Computed values

According to ωB97X-D3(BJ), the saddle point for the gas-phase Ta(NH₂)₃I₂ + NH₃ → Ta(NH₂)₄I + HI protonolysis reaction (singlet pathway) has a d(Ta–I) of the breaking bond of 4.21 Å, a bond order (Mayer) of the Ta–I bond undergoing cleavage of 0.07, a d(H–N) of the breaking bond of 1.68 Å, a bond order (Mayer) of the H–N bond undergoing cleavage of 0.16, an incipient Ta–N bond distance of 2.06 Å and a Mayer bond index for the forming Ta-N bond of 0.96.
According to rev-vdW-DF2, MoOCl₄ on NH-precovered Mo(321) (10.8 NH/nm²) (supercell area of 1.11 nm²) (remark: this method missed its lab check on clean surfaces; the layer rearranges into a higher form than its reference, and a lower one may exist; a pose with a barely broken bond is lower; an adsorbed state may be short-lived; it may split as it lands) has a ΔE_ads relative to the clean surface (positive = weaker adsorption) of 2.98 eV.
According to HSE06 hybrid DFT, a regular Si-Si bond with added 2 H near the interface of SiO2 on relaxed Si0.25Ge0.75(001) (0.7 Å deep in Si₀.₂₅Ge₀.₇₅, measured from interface 2) (remark: one site in one model; one charge is only metastable; the passivant doesn't stay bonded at the defect; this method missed its lab check) has a Fermi level position above the Si₀.₂₅Ge₀.₇₅ VBM where the stable charge state changes between +2 and 0 of -1.34 eV.
According to r2SCAN ΔSCF, a Ga atom (with a share of the trapped electrons; neighbours O at 1.87, 1.94 and 1.99 Å; nearest metal Ga at 2.57 Å; 1.54 Å from the defect) at an O vacancy (charge 0; the missing O was bonded to 1 In and 2 Ga; nearest metals Ga at 1.4 Å, Ga at 1.5 Å, In at 3.3 Å, In at 3.4 Å and Ga at 3.5 Å) in amorphous indium gallium zinc oxide with an atomic ratio of In:Ga:Zn = 1:2:1 (remark: not checked against measurements; a learned potential made the glass; includes a lasting rearrangement of the glass) has a ΔEB(Ga 2p) with respect to the pristine-film Ga average of -0.32 eV.